Calculated properties

We ran mTASK on LiHgBr3 (lithium mercury bromide) [No. 12] and found that its mean electron effective mass is 0.70 m_e.

We ran PBEsol+U on Be2ZnCdSe4 (beryllium zinc cadmium selenide) [No. 6] and found that its mean electron effective mass is 0.16 m_e.

We ran TM on CaSc2HfO6 (calcium scandium hafnium oxide) [No. 148] and found that its mean electron effective mass is 1.58 m_e.

We ran r²SCAN on NaInBr4 (sodium indium bromide) [No. 82] and found that its mean electron effective mass is 0.68 m_e.

When CdHg2ZnTe4 [R3m] is calculated with HSE06, the mean electron effective mass is 0.05 m_e.

We ran PBEsol on Cd4TaNbN6 [C2] and found that its mean electron effective mass is 0.44 m_e.

We ran r²SCAN+D3(BJ) on ZnAt2 [P42/nmc] and found that its mean electron effective mass is 0.16 m_e.

We ran HISS on SnNbAsO6 [No. 149] and found that its mean electron effective mass is 0.84 m_e.

When CsLiZnO2 (cesium lithium zinc oxide) [No. 119] is calculated with PBEsol, the mean electron effective mass is 0.33 m_e.

We ran WC on K2RbSc3Se6 [Cm] (remark: doubtful) and found that its mean electron effective mass is 0.80 m_e.

We ran r²SCAN on HfZrTiSe6 (hafnium zirconium titanium selenide) [No. 149] and found that its mean electron effective mass is 0.55 m_e.

We ran HSE06 on Na2AgNbO4 (sodium silver niobium oxide) [No. 121] and found that its mean electron effective mass is 0.64 m_e.

We ran r²SCAN on Li2ZnSnSe2Te2 [No. 5] (remark: doubtful) and found that its mean electron effective mass is 0.19 m_e.

When Ba2CdBi2 intermetallic [No. 36] is calculated with r²SCAN, the mean electron effective mass is 0.07 m_e.

We ran r²SCAN+D3(BJ) on ScBiO2I2 [No. 99] and found that its mean electron effective mass is 3.18 m_e.

When Cd3In3P3SeS2 [No. 8] is calculated with HISS, the mean electron effective mass is 0.13 m_e.